First-principles data

Q: What does r2SCAN+rVV10 give for the reaction Hf(NMe2)4 → C8H23HfN4* + H* (by C-H scission; Hf(NMe2)4 = tetrakis(dimethylamido)hafnium) at a full inhibitor layer of methanesulfonic acid (bound by MeSO3H → CH3SO3* + ½ H2; 5.7 per nm²), less one molecule per cell, on bare Ru(0001) (1.57 nm² cell) (remark: the inhibitors move aside, over an unknown barrier)?
A: The reacting C–H bond distance at the saddle point is 1.78 Å, the reacting H–Ru bond distance at the saddle point is 1.73 Å and the reacting C–Ru bond distance at the saddle point is 3.44 Å.

Q: What does r2SCAN+rVV10 give for the reaction HfCp2Cl2 → C10H9Cl2Hf* + H* (by C-H scission; HfCp2Cl2 = dichlorobis(cyclopentadienyl)hafnium) at a full inhibitor layer of bis(dimethylamino)dimethylsilane (bound by SiMe2(NMe2)2 → SiC4H12N* + C2H6N*; 1.3 per nm²) on bare W(110) slab (supercell area of 1.48 nm²) (remark: the inhibitors move aside, over an unknown barrier)?
A: The reacting C–H bond distance at the saddle point is 1.43 Å, the reacting H–W bond distance at the saddle point is 2.29 Å and the reacting C–W bond distance at the saddle point is 2.34 Å.

Q: What does r2SCAN+rVV10 give for the reaction Hf(NMe2)4 → C8H23HfN4* + H* (by C-H scission; Hf(NMe2)4 = tetrakis(dimethylamido)hafnium) at a full inhibitor layer of methanesulfonic acid (bound by MeSO3H → CH3SO3* + ½ H2; 5.4 per nm²), less one molecule per cell, on bare Cu(111) slab (supercell area of 1.48 nm²) (remark: an unconfirmed saddle; the inhibitors move aside, over an unknown barrier; the reference layer relaxed to a lower form)?
A: The reacting C–H bond distance at the saddle point is 1.47 Å, the reacting H–Cu bond distance at the saddle point is 2.54 Å and the reacting C–Cu bond distance at the saddle point is 3.28 Å.

Task: estimate the r2SCAN+rVV10 result for the reaction Mo(C6H6)2 → C12H11Mo* + H* (by C-H scission) at a full inhibitor layer of acetylacetone (enol) (bound by Hacac → C5H7O2* + ½ H2; 3.3 per nm²) on bare Mo(110) slab (supercell area of 1.54 nm²) (remark: a spectator ligand has slipped on or left its metal).
Answer: reacting C–H bond distance at the saddle point 1.50 Å, reacting H–Mo bond distance at the saddle point 1.88 Å and reacting C–Mo bond distance at the saddle point 2.33 Å